First-principles data

Task: estimate the rev-vdW-DF2//r2SCAN+rVV10 result for the reaction N-H* + Zr(OMe)4 → N-Zr(OMe)3* + MeOH (first ligand exchange) on β-Si3N4(0001) surface with 6.0 NH2/nm² and 6.0 NH/nm² (slab area 1.50 nm² per cell) (remark: r2SCAN+rVV10 missed its lab check on barriers).
Answer: activation barrier (from the adsorbed state) 0.72 eV, transition-state energy (relative to the separated reactants) -0.27 eV and reverse barrier (from the adsorbed products) 0.27 eV

Q: What does rev-vdW-DF2 give for an ordered monolayer of the aminosilane C8H21NSi (O-H* + R-SiMe2(NMe2) → O-SiMe2R* + HNMe2, R = butyl) on hydroxylated wurtzite ZnO(0001), with 5.6 bridging OH per nm² (remark: not checked against measurements; the polar slab has an unscreened field; a small difference, which magnifies errors)?
A: The reaction energy per added molecule (on going from 2.22 to 2.77 per nm², negative if favourable) is -1.3 eV.

Q: What does r2SCAN ΔSCF on r2SCAN+rVV10 geometries give for a Cl atom (in Cl4Mo; bonded to Mo) of reacted MoCl5 (split into Cl4Mo (on Ir and O) and Cl (on Ir)) on Ir(111) with one fcc-bound O atom per four top-layer Ir atoms (2×2 periodicity) (at a coverage of 0.98/nm²) (remark: not checked against measurements; other products may be lower)?
A: The core-level Cl 2p3/2 binding-energy shift (relative to Cl bonded to H in gaseous HCl, after adding the adsorbate-free surface's work function) is -4.36 eV, the initial-state part of the Cl 2p3/2 shift (relative to Cl bonded to H in gaseous HCl, after adding the adsorbate-free surface's work function) is -0.24 eV and the final-state (screening) part of the Cl 2p3/2 shift (relative to Cl bonded to H in gaseous HCl, after adding the adsorbate-free surface's work function) is -4.12 eV.

Q: What does DFT-r2SCAN give for an osmium interstitial in Nb2N (niobium nitride) (P-31m)?
A: The Bader charge of Os is -1.79 e, the magnetic moment of Os is 0 μB, the relaxation volume is 19.8 Å³ and the shortest Os-Nb distance is 2.29 Å.

Task: estimate the ωB97M-V//r2SCAN+rVV10 result for the reaction LaCl3(NH3)* + 3 H* (on O) → La vacancy holding 3 H + LaCl3(NH3)(g) at a top La atom (originally bonded to 6 O) on clean h-La2O3(0001) (1.20 nm^2 surface supercell) (remark: not checked against measurements; a state may be metastable; the last uptake includes an O atom's return to its site).
Answer: desorption energy of the etch product 4.84 eV

Task: estimate the transition-state theory with Eckart tunneling on PBE0-D3(BJ)//ωB97X-D3(BJ) result for the gas-phase protolysis Rh(EtCp)(chd) + CH3OH → Rh(CH3O)(chd) + EtCpH (EtCpH: 1-ethylcyclopentadiene, chd: 1,3-cyclohexadiene) (remark: the same calculation in ωB97M-V missed its lab check on rates).
Answer: log10 of the rate constant in cm³ molecule⁻¹ s⁻¹ (100 °C, high-pressure limit) -32.6, log10 of the rate constant in cm³ molecule⁻¹ s⁻¹ (200 °C, high-pressure limit) -28.7, log10 of the rate constant in cm³ molecule⁻¹ s⁻¹ (300 °C, high-pressure limit) -26.2 and log10 of the rate constant in cm³ molecule⁻¹ s⁻¹ (400 °C, high-pressure limit) -24.4

Q: What does DD-PBE0 on HSE06 geometries give for a rhenium substitutional on aluminum in α-Al2O3 (R-3c) (charge +2, spin 1, about C1 symmetry, nucleus: Al with 6 O at 1.84 to 1.96 Å, 3.33 Å from the atom with the most spin, the higher in axial coupling's size of 2 such) (remark: the isotropic part lacks core polarization)?
A: The isotropic ²⁷Al hyperfine coupling a is 8.44 MHz and the axial ²⁷Al hyperfine coupling b (A∥ = a + 2b) is 1.09 MHz.

Q: What does LAK with a full core hole on r2SCAN geometries give for a hydroxyl's O at interstitial H (charge +1) in amorphous In-Ga-Zn oxide (In:Ga:Zn = 2:1:2) (remark: such values missed their lab check; a learned potential made the glass; some sites aren't minima in HSE06; some sites include a lasting rearrangement of the glass)?
A: The onset of the O K-edge absorption (where the cross-section reaches 0.25 Mb, with 1 eV broadening, calibrated to ZnO's measured peak, mean over the 6 sites where it's bonded to 2 In and 1 Zn) is 533.34 eV, the onset of the O K-edge absorption (where the cross-section reaches 0.25 Mb, with 1 eV broadening, calibrated to ZnO's measured peak, mean over the 4 sites where it's bonded to 1 In and 1 Zn) is 533.41 eV, the onset of the O K-edge absorption (where the cross-section reaches 0.25 Mb, with 1 eV broadening, calibrated to ZnO's measured peak, mean over the 4 sites where it's bonded to 1 In and 2 Zn) is 533.60 eV, the centroid of the O K-edge absorption (over 528 to 548 eV, with 1 eV broadening, calibrated to ZnO's measured peak, mean over 28 sites) is 539.41 eV, the centroid of the O K-edge absorption (over 528 to 548 eV, with 1 eV broadening, calibrated to ZnO's measured peak, lowest of 28 sites) is 538.77 eV and the centroid of the O K-edge absorption (over 528 to 548 eV, with 1 eV broadening, calibrated to ZnO's measured peak, highest of 28 sites) is 539.93 eV.